Formula  Space group  Case  Method  Result
Rb5NaO2Te  P4/mmm  neutral Rb vacancy (14-fold site), 36-atom cell  r²SCAN  net spin moment of the cell 1 μB; largest spin moment on one atom 0.196 μB
Ca4AuAgN2  Amm2, No. 38  (010) surface plane, 7.0 Å film  HISS  calculated band gap 0.26 eV